V₄MoSe₁₀ in No. 160 by r2SCAN+rVV10 → elastic stiffness constant C11 153 GPa, elastic stiffness constant C12 47.2 GPa, elastic stiffness constant C13 12.2 GPa, elastic stiffness constant C33 41.9 GPa, elastic stiffness constant C44 12.0 GPa, elastic stiffness constant C14 -2.9 GPa
YTa2Ru2 in I4/mmm by DFT-r2SCAN → elastic stiffness constant C11 224 GPa, elastic stiffness constant C12 152 GPa, elastic stiffness constant C13 130 GPa, elastic stiffness constant C33 222 GPa, elastic stiffness constant C44 34.7 GPa, elastic stiffness constant C66 76.7 GPa
Pd₆Cu₂Al in No. 69 by DFT-r2SCAN → elastic stiffness constant C44 97.8 GPa, elastic stiffness constant C55 55.2 GPa, elastic stiffness constant C66 93.8 GPa
Mg2Ga3Al2 in P-1 by DFT-r2SCAN → elastic stiffness constant C44 20.1 GPa, elastic stiffness constant C55 21.0 GPa, elastic stiffness constant C66 18.6 GPa, elastic stiffness constant C14 -0.5 GPa, elastic stiffness constant C15 -0.4 GPa, elastic stiffness constant C16 0.0 GPa
AgAl₅ in No. 2 by DFT-r2SCAN → elastic stiffness constant C44 41.7 GPa, elastic stiffness constant C55 41.6 GPa, elastic stiffness constant C66 37.5 GPa, elastic stiffness constant C14 8.0 GPa, elastic stiffness constant C15 -0.4 GPa, elastic stiffness constant C16 0.3 GPa
Ba₃GaBi in No. 12 by r2SCAN+rVV10 → elastic stiffness constant C11 40.7 GPa, elastic stiffness constant C12 13.6 GPa, elastic stiffness constant C13 14.3 GPa, elastic stiffness constant C22 37.7 GPa, elastic stiffness constant C23 14.2 GPa, elastic stiffness constant C33 32.5 GPa
Mg₂Ti₂Ir₃ in No. 166 by DFT-r2SCAN → elastic stiffness constant C11 255 GPa, elastic stiffness constant C12 107 GPa, elastic stiffness constant C13 89.9 GPa, elastic stiffness constant C33 187 GPa, elastic stiffness constant C44 54.3 GPa, elastic stiffness constant C14 14.5 GPa
Sr₃In₂Si₄ in No. 12 by DFT-r2SCAN → elastic stiffness constant C44 27.3 GPa, elastic stiffness constant C55 30.0 GPa, elastic stiffness constant C66 44.6 GPa, elastic stiffness constant C15 1.6 GPa, elastic stiffness constant C25 -7.1 GPa, elastic stiffness constant C35 -2.4 GPa
La₂IrAuZn₄ in No. 38 by DFT-r2SCAN (remark: elastically unstable) → elastic stiffness constant C44 -2.9 GPa, elastic stiffness constant C55 23.1 GPa, elastic stiffness constant C66 54.0 GPa
Y₂ScInS₆ in No. 146 by DFT-r2SCAN → elastic stiffness constant C11 120 GPa, elastic stiffness constant C12 69.4 GPa, elastic stiffness constant C13 55.4 GPa, elastic stiffness constant C33 103 GPa, elastic stiffness constant C44 27.5 GPa, elastic stiffness constant C14 0.6 GPa
AgCu₂O₄ in No. 2 by DFT-r2SCAN → elastic stiffness constant C11 67.1 GPa, elastic stiffness constant C12 91.2 GPa, elastic stiffness constant C13 53.4 GPa, elastic stiffness constant C22 173 GPa, elastic stiffness constant C23 81.0 GPa, elastic stiffness constant C33 196 GPa
A15 V₃Ir in No. 223 by DFT-r2SCAN → elastic stiffness constant C11 489 GPa, elastic stiffness constant C12 141 GPa, elastic stiffness constant C44 113 GPa
defect-spinel Al₂S₃ by DFT-r2SCAN → elastic stiffness constant C11 154 GPa, elastic stiffness constant C12 22.6 GPa, elastic stiffness constant C13 59.2 GPa, elastic stiffness constant C33 116 GPa, elastic stiffness constant C44 63.1 GPa, elastic stiffness constant C66 24.4 GPa
HoIr₃B₂ in No. 191 by DFT-r2SCAN → elastic stiffness constant C11 481 GPa, elastic stiffness constant C12 132 GPa, elastic stiffness constant C13 208 GPa, elastic stiffness constant C33 354 GPa, elastic stiffness constant C44 138 GPa
(NO₂)BF₄ in No. 14 by r2SCAN+rVV10 → elastic stiffness constant C44 9.9 GPa, elastic stiffness constant C55 14.8 GPa, elastic stiffness constant C66 9.1 GPa, elastic stiffness constant C15 9.3 GPa, elastic stiffness constant C25 3.8 GPa, elastic stiffness constant C35 5.5 GPa
RuPdGa₂ in No. 123 by DFT-r2SCAN → elastic stiffness constant C11 288 GPa, elastic stiffness constant C12 155 GPa, elastic stiffness constant C13 132 GPa, elastic stiffness constant C33 290 GPa, elastic stiffness constant C44 67.7 GPa, elastic stiffness constant C66 91.4 GPa